r²SCAN predicts that ZrTiN₂ (R3̄m, #166) has a formation energy of -1.93 eV per atom.
SevenNet-l3i5 (machine-learned potential) gives GeCO₄ (P4/nbm, #125) a formation energy of -0.72 eV per atom.
PET-MAD-S 1.6 (machine-learned potential) predicts that Ba2NbSnO6 (P4/mmm) (at 12 GPa) has a volume of 13.2 Å³ per atom.
HSE predicts that cubic perovskite NaTaO₃ (under uniaxial strain of +3% in the [001] direction, other dimensions fixed) has a calculated band gap of 3.49 eV. In the lab, unstrained NaTaO3 (perovskite, Pnma) shows a band gap of 4.0 eV (powder, solid-state synthesis at 850 °C).
PBE+D3(BJ) gives Mg₂Br₃I (P3m1, #156) (+1.5% uniaxial strain parallel to [112̄0]) a lattice constant a of 3.906 Å, a lattice constant c of 12.74 Å, a density of 4.059 g/cm³, a mean distance to the nearest neighbour of 2.712 Å, a shortest distance from I to its first shell of neighbours of 2.854 Å and a longest distance from I to its first shell of neighbours of 2.870 Å.
Stillinger-Weber (force field) predicts that Zn₅HgTe₆ (P3m1, #156) has a volume of 29.2 Å³ per atom.
r²SCAN gives WMoN₂ (P3m1, #156) a volume of 10.1 Å³ per atom.
PET-MAD-S 1.6 (machine-learned potential) predicts that HfZr2TiN4 (Pmm2) (+1% biaxial strain in the (001) plane) has a volume of 11.5 Å³ per atom.
GGA-PBE predicts that Hf₂MoCN₂ (P3m1, #156) has a density of states within about 0.2 eV of the Fermi level of 0.333 states/eV per atom.
LDA gives β-tin Si (I4₁/amd, #141) a density of states within about 0.2 eV of the Fermi level of 0.344 states/eV per atom, a mean Fermi velocity of 12.84 10⁵ m/s and an energy relative to the diamond structure of 254.3 meV/atom.
PBE0@PBE gives KLi₃GeO₄ (P1̄, #2) (-1% equibiaxial strain in (001)) a calculated smallest direct gap of 6.261 eV.
GGA-PBE predicts that Pd4VSi (Pmmn) (remark: not the ground state) has a volume of 14.7 Å³ per atom.
PBE0 gives TlInV₂O₆ (R3, #146) a calculated band gap of 4.22 eV.
PBE+D3(BJ) predicts that ZrSSe (P3m1) (remark: doubtful) has a volume of 23.1 Å³ per atom.
r²SCAN predicts that ZrTiN2O (Cc) (-2% biaxial strain in the (001) plane) has a hole mass (harmonic mean over directions) of 1.669 m_e.
GGA-PBE gives BaSrSi₄ (P2/m, #10) (+1.5% equibiaxial strain in (010)) a calculated band gap of 0.00 eV.
GGA-PBE predicts that HfNiGe (F4̄3m, #216) has a volume of 16.8 Å³ per atom.
LDA predicts that Zn₃In₂Si₃N₈ (Pm, #6) (under uniaxial strain of -1.5% in the [100] direction, other dimensions fixed) has a hole mass (harmonic mean over directions) of 0.830 m_e.
GGA-PBE gives Pt₂GeSi (Pmc2₁, #26) (-1% equibiaxial strain in (001)) an energy relative to the unstrained cell of 2.290 meV/atom and a mean in-plane stress, positive in tension of -2.191 GPa.
PET-OMat-S (machine-learned potential) predicts that Hf₂Pt₂S₇Se (Cm, #8) has a shear modulus (Hill average) of 22.53 GPa and a Young's modulus (Hill average) of 57.38 GPa.
GGA-PBE gives Ta3Ti2WN6 (P3) (+2.4% biaxial strain in the (0001) plane, other dimensions held) a density of states within about 0.4 eV of the Fermi level of 0.150 states/eV per atom, an energy relative to the unstrained cell of 26.58 meV/atom and a mean in-plane stress, positive in tension of 15.38 GPa.
GFN1-xTB (tight binding) gives Ge₉Si₅ (R3m, #160) (+1.6% equibiaxial strain in (0001)) a volume of 24.0 Å³ per atom.
GW (G₀W₀@PBE) predicts that LaH₂F (P6/mmm, #191) (+2% uniaxial strain parallel to [112̄0]) has a calculated smallest direct gap of 3.596 eV.
GGA-PBE gives SiPb (I-4m2) a density of states within about 0.2 eV of the Fermi level of 0.495 states/eV per atom and a mean Fermi velocity of 11.44 10⁵ m/s.